1T-TiSe₂, ultrathin sheet, number of layers: 1
functional: r²SCAN+D3(BJ)
cleavage energy Ecl: 0.42 J/m^2

HfSiC₂ (P3m1)
functional: PW91
effective mass of electrons: 0.35 m_e

Ge₂N₂O (Cmc2₁), neutral O vacancy, 30 atoms per supercell
functional: HSE06@PBE
computed widest gap in the density of states around EF: 3.966 eV
computed energy of the lowest unoccupied state relative to the highest occupied state: 3.966 eV

NbMoS4 (P-6m2), Sb substituting for S (next to 3 Nb), 2.78% Sb
functional: rVV10
remark: doubtful: the average over energy may be far from the value at the Fermi level itself, and can even change the other way
density of electronic states g(E) within roughly 0.4 eV on either side of the Fermi level: 0.355 states/eV per atom